DFT results

At the r²SCAN level, the (110) surface of GaTcO4 [I41md] shows a surface energy per unit area of 1.2 J/m2.
According to r2SCAN+rVV10, Mn3RuGaSb5 [Cmmm] has a ΔHf of -0.1 eV/atom.
At the r2SCAN+rVV10 level, MgHg3O4 [C2] shows a crystal density of 10.31 g cm⁻³, an energy above the lowest-energy combination of other phases of 72 meV/atom and an atomisation energy per atom of 2.95 eV/atom.
At the r²SCAN level, the (001) surface of MoSiO5 [P4/n] shows an ionisation energy of 8.4 eV.
According to r²SCAN, Fe3CoRh4 [Im-3m, no. 229] has a mean atomic volume of 13 Å^3/atom.
According to r²SCAN, BaY2WTe6 [P-1, no. 2] has a mean atomic volume of 36 Å^3/atom.
According to r2SCAN+rVV10, AuIrO4 [C2/m] has a mean atomic volume of 13 Å^3/atom.
According to GGA-PBEsol, LiRh2Ga [Fm-3m, no. 225] has a mean atomic volume of 13 Å^3/atom.
At the r²SCAN level, TiTaCr [C2, no. 5] shows a largest site-resolved magnetic moment of 2.63 μB, a μ0M of 0.01 T and a magnitude of the spin polarisation P at the Fermi energy of 4 %.
According to r2SCAN+rVV10, Cu3SiTe [Cmcm, no. 63] has a crystal density of 7.23 g cm⁻³, an energy above the lowest-energy combination of other phases of 97 meV/atom, an atomisation energy per atom of 3.94 eV/atom and a N(EF) of 0.27 per eV per atom.
At the r²SCAN level, CuPdO2 [Pmmm, no. 47] shows a mean atomic volume of 12 Å^3/atom.
At the r2SCAN+U level, Na3CrO4 [Pnma, no. 62] shows a mean atomic volume of 15 Å^3/atom.
According to r²SCAN, Ca9C2Sb2Te [P-3m1, no. 164] has a crystal density of 3.33 g cm⁻³, an energy above the lowest-energy combination of other phases of 74 meV/atom and an atomisation energy per atom of 3.68 eV/atom.
According to r2SCAN+U, TiRuO4 [Pmn21] has a largest site-resolved magnetic moment of 0.92 μB, a μ0M of 0.00 T and an energy of the lowest non-ferromagnetic order relative to the ferromagnetic state of -98 meV per magnetic atom.
At the r²SCAN level, Cs(N2O3)(NO3) [P1, no. 1] shows a modulus of elasticity in shear of 4 GPa and an E of 11 GPa.
According to a learned potential, on a structure that the potential relaxed and DFT didn't, LaAu [I41md] has a volume of the MLFF-optimized structure without DFT optimization of 29.00 Å^3/atom, a formation energy from a machine-learning potential on its own relaxed structure without DFT relaxation of -0.590 eV/atom and a machine-learned force field energy above the hull of competing phases (MLFF-optimised geometry, not optimised by DFT) of 185 meV/atom.